DFT results

rSCAN run on Pt2ZnAg [P4/mmm], -1% biaxial strain in the (001) plane finished: calculated bandgap = 0.00 eV
LDA run on tetragonal tungsten molybdenum selenide W3MoSe12 [P4, tetragonal], at 4 GPa finished: calculated bandgap = 0.00 eV